Relaxed structures from a DFT study of RuCl4 adsorbed on Ru(0001) precovered with 5.9 CH3 per nm²

They can include metastable forms and reference structures, such as a clean host or a free molecule. Learned potentials proposed many of the starting structures, and made any amorphous part.

A slab (C6Cl4H18Ru65), relaxed in rev-vdW-DF2 with the first 32 atoms held:
93
Lattice="10.8425 0 0 -5.4212 9.3898 0 0 0 25" pbc="T T F"
Ru 0 1.565 6
Ru 2.711 1.565 6
Ru 5.421 1.565 6
Ru 8.132 1.565 6
Ru -1.355 3.912 6
Ru 1.355 3.912 6
Ru 4.066 3.912 6
Ru 6.777 3.912 6
Ru -2.711 6.26 6
Ru 0 6.26 6
Ru 2.711 6.26 6
Ru 5.421 6.26 6
Ru -4.066 8.607 6
Ru -1.355 8.607 6
Ru 1.355 8.607 6
Ru 4.066 8.607 6
Ru 1.355 0.783 8.138
Ru 4.066 0.783 8.138
Ru 6.777 0.783 8.138
Ru 9.487 0.783 8.138
Ru 0 3.13 8.138
Ru 2.711 3.13 8.138
Ru 5.421 3.13 8.138
Ru 8.132 3.13 8.138
Ru -1.355 5.477 8.138
Ru 1.355 5.477 8.138
Ru 4.066 5.477 8.138
Ru 6.777 5.477 8.138
Ru -2.711 7.825 8.138
Ru 0 7.825 8.138
Ru 2.711 7.825 8.138
Ru 5.421 7.825 8.138
Ru 0.012 1.571 10.223
Ru 8.119 1.57 10.227
Ru -1.351 8.608 10.233
Ru 5.401 1.548 10.286
Ru 2.744 1.553 10.269
Ru -1.35 3.918 10.272
Ru 1.362 3.926 10.286
Ru 4.068 3.917 10.263
Ru 6.793 3.941 10.292
Ru 0.026 6.25 10.267
Ru -2.724 6.261 10.257
Ru 2.711 6.272 10.283
Ru 5.429 6.277 10.287
Ru -4.057 8.583 10.294
Ru 1.365 8.595 10.29
Ru 4.071 8.594 10.275
Ru 9.485 0.808 12.229
Ru 1.33 0.799 12.295
Ru 6.794 0.803 12.308
Ru -0.002 3.074 12.308
Ru 2.74 3.099 12.311
Ru 5.434 3.149 12.285
Ru 8.147 3.061 12.309
Ru -1.392 5.479 12.302
Ru 4.088 5.46 12.319
Ru -0.017 7.845 12.302
Ru -2.693 7.86 12.313
Ru 1.318 5.436 12.38
Ru 2.678 7.805 12.43
Ru 4.056 0.812 12.526
Ru 6.785 5.421 12.516
Ru 5.45 7.866 12.462
C 5.363 4.807 14.098
H 6.155 7.326 14.066
C -1.148 8.651 14.079
C -2.645 5.376 14.232
H -1.5 5.468 14.236
H -0.342 7.826 14.192
C 3.505 1.991 14.266
H 2.964 3.003 14.272
H 4.278 5.164 14.256
Cl 0.356 1.68 14.42
Cl 7.509 1.775 14.44
H 5.361 3.73 14.395
H -2.107 8.145 14.392
C 1.024 5.078 14.496
Ru 4.093 9.309 14.53
H 4.423 2.182 14.841
H 0.38 4.233 14.769
H 8.028 4.448 14.795
Cl 2.523 7.665 14.812
H 2.838 1.359 14.865
H 2.015 4.912 14.945
H 5.875 5.306 14.931
H 0.595 5.984 14.945
H -2.942 6.234 14.856
C 5.611 7.995 14.874
H -0.876 9.292 14.932
H -4.383 8.528 15.332
H 5.23 7.22 15.558
Cl 9.475 0.497 16.795

A slab (C6Cl4H18Ru65), relaxed in rev-vdW-DF2 with the first 32 atoms held:
93
Lattice="10.8425 0 0 -5.4212 9.3898 0 0 0 25" pbc="T T F"
Ru 0 1.565 6
Ru 2.711 1.565 6
Ru 5.421 1.565 6
Ru 8.132 1.565 6
Ru -1.355 3.912 6
Ru 1.355 3.912 6
Ru 4.066 3.912 6
Ru 6.777 3.912 6
Ru -2.711 6.26 6
Ru 0 6.26 6
Ru 2.711 6.26 6
Ru 5.421 6.26 6
Ru -4.066 8.607 6
Ru -1.355 8.607 6
Ru 1.355 8.607 6
Ru 4.066 8.607 6
Ru 1.355 0.783 8.138
Ru 4.066 0.783 8.138
Ru 6.777 0.783 8.138
Ru 9.487 0.783 8.138
Ru 0 3.13 8.138
Ru 2.711 3.13 8.138
Ru 5.421 3.13 8.138
Ru 8.132 3.13 8.138
Ru -1.355 5.477 8.138
Ru 1.355 5.477 8.138
Ru 4.066 5.477 8.138
Ru 6.777 5.477 8.138
Ru -2.711 7.825 8.138
Ru 0 7.825 8.138
Ru 2.711 7.825 8.138
Ru 5.421 7.825 8.138
Ru 0.006 1.561 10.227
Ru 8.117 1.569 10.248
Ru 2.736 1.549 10.261
Ru 5.418 1.551 10.254
Ru -1.352 3.927 10.264
Ru 1.357 3.932 10.283
Ru 4.063 3.921 10.263
Ru 6.783 3.914 10.258
Ru -2.706 6.264 10.267
Ru 0.017 6.267 10.251
Ru 2.703 6.278 10.281
Ru 5.41 6.287 10.289
Ru -4.066 8.586 10.294
Ru -1.337 8.594 10.264
Ru 1.369 8.602 10.283
Ru 4.067 8.594 10.283
Ru 1.34 0.797 12.295
Ru 6.769 0.811 12.34
Ru 9.468 0.819 12.256
Ru 4.044 0.851 12.339
Ru -0.005 3.063 12.295
Ru 2.727 3.09 12.311
Ru 5.43 3.181 12.287
Ru 8.169 3.153 12.313
Ru -1.388 5.411 12.345
Ru 4.077 5.441 12.331
Ru 6.733 5.47 12.304
Ru 1.339 5.408 12.382
Ru -2.651 7.838 12.352
Ru -0.064 7.804 12.36
Ru 2.659 7.786 12.448
Ru 5.43 7.859 12.476
H 6.289 7.363 14.021
C 5.388 4.641 14.061
C -2.003 4.471 14.231
C -1.13 7.788 14.244
C 3.567 1.741 14.258
Cl 0.28 1.576 14.416
H 3.038 2.728 14.4
H 8.264 3.506 14.372
H -2.262 7.914 14.353
H 5.442 3.631 14.522
C 1.311 4.867 14.474
H 4.478 5.136 14.486
H 6.249 5.2 14.49
Ru 4.027 9.168 14.532
Cl 7.157 1.11 14.669
H 0.835 3.922 14.749
H 2.925 1.014 14.775
H 4.521 1.842 14.796
H -1.068 4.299 14.777
H -2.602 5.221 14.769
H -0.91 6.867 14.797
Cl 2.591 7.435 14.797
C 5.64 7.933 14.842
H -0.717 8.661 14.771
H 2.33 4.855 14.884
H 0.753 5.681 14.959
H -4.408 8.501 15.35
H 5.307 7.097 15.476
Cl 9.52 0.273 16.819

A slab (C6Cl4H18Ru65), relaxed in rev-vdW-DF2 with the first 32 atoms held:
93
Lattice="10.8425 0 0 -5.4212 9.3898 0 0 0 25" pbc="T T F"
Ru 0 1.565 6
Ru 2.711 1.565 6
Ru 5.421 1.565 6
Ru 8.132 1.565 6
Ru -1.355 3.912 6
Ru 1.355 3.912 6
Ru 4.066 3.912 6
Ru 6.777 3.912 6
Ru -2.711 6.26 6
Ru 0 6.26 6
Ru 2.711 6.26 6
Ru 5.421 6.26 6
Ru -4.066 8.607 6
Ru -1.355 8.607 6
Ru 1.355 8.607 6
Ru 4.066 8.607 6
Ru 1.355 0.783 8.138
Ru 4.066 0.783 8.138
Ru 6.777 0.783 8.138
Ru 9.487 0.783 8.138
Ru 0 3.13 8.138
Ru 2.711 3.13 8.138
Ru 5.421 3.13 8.138
Ru 8.132 3.13 8.138
Ru -1.355 5.477 8.138
Ru 1.355 5.477 8.138
Ru 4.066 5.477 8.138
Ru 6.777 5.477 8.138
Ru -2.711 7.825 8.138
Ru 0 7.825 8.138
Ru 2.711 7.825 8.138
Ru 5.421 7.825 8.138
Ru 0.014 1.57 10.224
Ru 8.114 1.575 10.227
Ru -1.351 8.605 10.234
Ru 2.747 1.547 10.277
Ru 5.401 1.545 10.278
Ru -1.348 3.934 10.28
Ru 1.361 3.929 10.287
Ru 4.066 3.921 10.264
Ru 6.794 3.924 10.265
Ru 0.013 6.25 10.253
Ru -2.702 6.26 10.27
Ru 2.708 6.274 10.283
Ru 5.415 6.284 10.29
Ru -4.054 8.597 10.3
Ru 1.368 8.601 10.295
Ru 4.068 8.592 10.272
Ru 9.479 0.817 12.223
Ru 1.33 0.806 12.305
Ru 6.792 0.816 12.32
Ru -0.006 3.081 12.307
Ru 2.743 3.098 12.313
Ru 8.146 3.083 12.313
Ru 5.436 3.19 12.284
Ru 4.085 5.457 12.329
Ru 6.748 5.477 12.316
Ru -2.685 7.844 12.334
Ru -0.009 7.836 12.305
Ru -1.384 5.447 12.376
Ru 1.356 5.426 12.383
Ru 2.681 7.817 12.431
Ru 4.057 0.815 12.524
Ru 5.444 7.863 12.459
C -1.227 8.608 14.025
C 5.411 4.715 14.054
H 6.228 7.391 14.055
H -0.353 7.852 14.173
C 3.539 1.978 14.28
H 3.04 3.003 14.291
H -2.163 7.988 14.275
Cl 0.383 1.688 14.425
Cl 7.549 1.835 14.434
H 5.457 3.719 14.534
C 1.404 5.016 14.496
C -1.704 5.218 14.496
H 4.5 5.225 14.465
H 6.271 5.275 14.485
Ru 4.111 9.333 14.527
H 4.472 2.132 14.841
H 0.887 4.104 14.809
H -2.736 5.356 14.841
Cl 2.499 7.742 14.812
H 2.858 1.361 14.879
H -1.36 4.237 14.851
H 2.43 4.995 14.886
C 5.603 7.979 14.871
H -1.091 9.209 14.937
H 0.885 5.865 14.956
H -1.09 5.994 14.974
H -4.418 8.495 15.395
H 5.204 7.164 15.494
Cl 9.498 0.518 16.791

A slab (C6Cl4H18Ru65), relaxed in rev-vdW-DF2 with the first 32 atoms held:
93
Lattice="10.8425 0 0 -5.4212 9.3898 0 0 0 25" pbc="T T F"
Ru 0 1.565 6
Ru 2.711 1.565 6
Ru 5.421 1.565 6
Ru 8.132 1.565 6
Ru -1.355 3.912 6
Ru 1.355 3.912 6
Ru 4.066 3.912 6
Ru 6.777 3.912 6
Ru -2.711 6.26 6
Ru 0 6.26 6
Ru 2.711 6.26 6
Ru 5.421 6.26 6
Ru -4.066 8.607 6
Ru -1.355 8.607 6
Ru 1.355 8.607 6
Ru 4.066 8.607 6
Ru 1.355 0.783 8.138
Ru 4.066 0.783 8.138
Ru 6.777 0.783 8.138
Ru 9.487 0.783 8.138
Ru 0 3.13 8.138
Ru 2.711 3.13 8.138
Ru 5.421 3.13 8.138
Ru 8.132 3.13 8.138
Ru -1.355 5.477 8.138
Ru 1.355 5.477 8.138
Ru 4.066 5.477 8.138
Ru 6.777 5.477 8.138
Ru -2.711 7.825 8.138
Ru 0 7.825 8.138
Ru 2.711 7.825 8.138
Ru 5.421 7.825 8.138
Ru -0.001 1.574 10.224
Ru 8.11 1.582 10.219
Ru -1.353 8.606 10.233
Ru 2.747 1.55 10.271
Ru 5.403 1.554 10.278
Ru -1.369 3.915 10.282
Ru 1.364 3.928 10.283
Ru 4.065 3.921 10.263
Ru 6.806 3.908 10.285
Ru -2.717 6.266 10.265
Ru 0.018 6.255 10.271
Ru 2.705 6.279 10.271
Ru 5.415 6.289 10.283
Ru -4.055 8.594 10.294
Ru 1.364 8.6 10.293
Ru 4.068 8.598 10.276
Ru 9.475 0.835 12.234
Ru 1.327 0.808 12.291
Ru 6.787 0.827 12.308
Ru 0.007 3.074 12.298
Ru 2.746 3.1 12.313
Ru 5.433 3.192 12.296
Ru -1.372 5.459 12.321
Ru 4.077 5.459 12.318
Ru 6.721 5.492 12.314
Ru -2.693 7.846 12.333
Ru -0.01 7.851 12.305
Ru 1.347 5.436 12.374
Ru 2.676 7.812 12.428
Ru 4.048 0.816 12.525
Ru 8.184 3.169 12.523
Ru 5.436 7.877 12.465
C 5.376 4.743 14.048
H 6.269 7.433 14.049
C -1.238 8.601 14.035
H -0.359 7.855 14.19
C 3.529 1.997 14.272
H 3.014 3.019 14.282
C -2.021 4.357 14.255
H -1.474 5.369 14.27
H -2.171 7.974 14.28
Cl 0.394 1.616 14.433
Cl 7.434 1.609 14.48
H 5.46 3.749 14.529
C 1.197 5.039 14.491
H 4.441 5.218 14.454
H 6.208 5.349 14.472
Ru 4.081 9.294 14.531
H 4.46 2.167 14.832
H -1.35 3.699 14.823
H 0.705 4.103 14.774
Cl 2.514 7.657 14.807
H 2.856 1.379 14.878
H 7.927 4.549 14.861
H 2.21 5.031 14.916
C 5.607 7.974 14.87
H -1.115 9.211 14.942
H 0.639 5.867 14.952
H -4.438 8.505 15.415
H 5.226 7.136 15.472
Cl 9.497 0.466 16.805

A slab (C6Cl4H18Ru65), relaxed in rev-vdW-DF2 with the first 32 atoms held:
93
Lattice="10.8425 0 0 -5.4212 9.3898 0 0 0 25" pbc="T T F"
Ru 0 1.565 6
Ru 2.711 1.565 6
Ru 5.421 1.565 6
Ru 8.132 1.565 6
Ru -1.355 3.912 6
Ru 1.355 3.912 6
Ru 4.066 3.912 6
Ru 6.777 3.912 6
Ru -2.711 6.26 6
Ru 0 6.26 6
Ru 2.711 6.26 6
Ru 5.421 6.26 6
Ru -4.066 8.607 6
Ru -1.355 8.607 6
Ru 1.355 8.607 6
Ru 4.066 8.607 6
Ru 1.355 0.783 8.138
Ru 4.066 0.783 8.138
Ru 6.777 0.783 8.138
Ru 9.487 0.783 8.138
Ru 0 3.13 8.138
Ru 2.711 3.13 8.138
Ru 5.421 3.13 8.138
Ru 8.132 3.13 8.138
Ru -1.355 5.477 8.138
Ru 1.355 5.477 8.138
Ru 4.066 5.477 8.138
Ru 6.777 5.477 8.138
Ru -2.711 7.825 8.138
Ru 0 7.825 8.138
Ru 2.711 7.825 8.138
Ru 5.421 7.825 8.138
Ru 2.715 1.556 10.242
Ru -4.049 8.603 10.238
Ru -1.362 8.603 10.24
Ru 8.136 1.542 10.284
Ru -0.003 1.569 10.272
Ru 5.433 1.569 10.273
Ru -1.337 3.891 10.264
Ru 1.348 3.917 10.272
Ru 4.083 3.915 10.275
Ru 6.767 3.892 10.263
Ru -2.708 6.282 10.28
Ru 0.009 6.251 10.261
Ru 2.715 6.261 10.276
Ru 5.42 6.253 10.261
Ru 1.371 8.597 10.266
Ru 4.06 8.598 10.265
Ru 1.401 0.818 12.307
Ru 4.027 0.819 12.314
Ru 2.713 3.112 12.308
Ru 8.133 3.15 12.305
Ru -1.397 5.43 12.301
Ru 6.817 5.43 12.306
Ru -0.074 7.822 12.279
Ru 5.497 7.83 12.279
Ru 6.755 0.757 12.359
Ru 9.514 0.758 12.36
Ru 0.003 3.119 12.39
Ru 5.426 3.119 12.389
Ru 1.331 5.486 12.359
Ru 4.093 5.488 12.358
Ru 2.714 7.811 12.374
Ru -2.709 7.813 12.555
C 2.716 1.632 14.019
C 8.134 4.644 14.014
H -0.277 7.799 14.193
H 5.701 7.815 14.193
C -4.008 7.817 14.254
C -1.41 7.808 14.255
H 2.715 2.699 14.383
H 8.132 3.596 14.405
H 1.817 1.164 14.474
H 3.612 1.164 14.482
C -0.111 3.151 14.536
C 5.537 3.154 14.535
H -1.814 5.117 14.47
H 7.24 5.12 14.468
Ru 2.71 7.824 14.683
Cl 6.615 0.248 14.778
Cl 9.642 0.249 14.776
Cl 1.228 5.99 14.772
Cl 4.199 5.995 14.775
H -1.005 2.623 14.876
H 6.431 2.625 14.876
H -0.158 4.176 14.91
H 5.584 4.179 14.908
H -3.822 6.934 14.879
H -1.604 6.926 14.878
H -3.819 8.707 14.868
H -1.593 8.698 14.869
H 0.758 2.679 15.005
H 4.668 2.682 15.005
